DFT results

| compound | symmetry | case | theory | remark | result |
|---|---|---|---|---|---|
| monoclinic Ga2O3 | - | iron–zinc complex (Fe(Ga)–Zn(Ga)), charge -1, spin 5/2, on the Ga site with 4 O at a mean 1.84 Å and the Ga site with 6 O at a mean 2.00 Å, about C1 symmetry, nucleus: O with 2 Ga at 1.84 to 1.94 Å and 1 Fe at 1.97 Å, 1.97 Å from the atom with the most spin | r²SCAN on HSE06 geometries | in a test radical the isotropic part was over 25% off the all-electron value | ¹⁷O isotropic hyperfine coupling constant -15.2 MHz; uniaxial hyperfine constant b of the oxygen-17 nucleus (A∥ = a + 2b) -2.51 MHz |
| monoclinic HfO2 | P21/c | W on Hf's site next to a vacancy of O, charge +2, spin 1, on the O site with 3 Hf at a mean 2.08 Å, about C1 symmetry, nucleus: O with 1 W at 2.02 Å and 3 Hf at 2.17 to 2.39 Å, 2.02 Å from the atom with the most spin | r²SCAN on HSE06 geometries | in a test radical the isotropic part was over 25% off the all-electron value | ¹⁷O isotropic hyperfine coupling constant -5.73 MHz; uniaxial hyperfine constant b of the oxygen-17 nucleus (A∥ = a + 2b) -3.72 MHz |
| monoclinic ZrO2 | P21/c | Os on Zr's site, charge +2, spin 1, about C1 symmetry, nucleus: O with 1 Os at 1.88 Å and 2 Zr at 2.24 to 2.29 Å, 1.88 Å from the atom with the most spin | DD-PBE0 on HSE06 geometries | - | ¹⁷O isotropic hyperfine coupling constant -7.50 MHz; uniaxial hyperfine constant b of the oxygen-17 nucleus (A∥ = a + 2b) -8.72 MHz; quadrupolar coupling constant χ of oxygen-17 -5.25 MHz; spin density integrated over the atom's Voronoi cell 0.147 electrons |
| sapphire (Al2O3) | - | lanthanum–hydrogen complex (La(Al)–H(i)), charge 0, spin 1/2, about C1 symmetry, nucleus: O with 3 Al at 1.82 to 1.94 Å, 1 H at 1.97 Å and 1 La at 2.15 Å, 1.97 Å from the atom with the most spin | r²SCAN on HSE06 geometries | this charge is never the stable one; in a test radical the isotropic part was over 25% off the all-electron value | ¹⁷O isotropic hyperfine coupling constant -53.6 MHz; uniaxial hyperfine constant b of the oxygen-17 nucleus (A∥ = a + 2b) -8.83 MHz |